DFT results

With r²SCAN, we obtain for Ir₃UB₂ [P6/mmm, hexagonal] a mean density of states in a window of roughly ±0.4 eV centred on E_F of 0.662 states/eV per atom, a near-E_F spin polarization of 55.78 % and a maximum local spin moment of 2.178 μB. Calculations on V_Ru⁰ (next to 2 Nb and 6 Ti) in Ru₆NbTa₂Ti₃ [P4mm, tetragonal] (24-atom cell) with AM05 yield a mean density of states in a window of roughly ±0.4 eV centred on E_F of 0.798 states/eV per atom. With r²SCAN, we obtain for Cu₂NiPt [P4mm, tetragonal] a mean density of states in a window of roughly ±0.4 eV centred on E_F of 0.761 states/eV per atom. Calculations on Mo_Ta in Mn₃CrTa₂ [R3̄m, rhombohedral] (1 in 8) with r²SCAN+rVV10 (remark: doubtful) yield a mean density of states in a window of roughly ±0.4 eV centred on E_F of 0.750 states/eV per atom, a near-E_F spin polarization of 19.91 %, a total magnetization of the cell of 18.81 μB and a maximum local spin moment of 2.319 μB.